Calculated properties

According to r2SCAN+D3(BJ)-ATM, a neutral B vacancy defect (site 2 of 2) in trigonal In2BAs3 in P3m1, #156 (48-atom cell, μi = μi(pure element)) (remark: doubtful) has a formation energy of -0.51 eV. According to DFT (r2SCAN), a neutral Sb vacancy defect (site 3 of 3) in monoclinic AgSn2Sb3 in Cc, #9 (36-atom cell, μi = μi(pure element)) has a formation energy of 0.96 eV. According to DFT-PBEsol, a neutral Ga vacancy defect in rhombohedral MnRuFeGa in R3m, #160 (32-atom cell, μi = μi(pure element)) has a formation energy of 3.62 eV. At the DFT (r2SCAN) level, neutral Ta on the Hf site in triclinic Hf2Ta3NbC6 in P-1, #2 (24-atom cell, μi = μi(pure element)) shows a formation energy of 0.97 eV.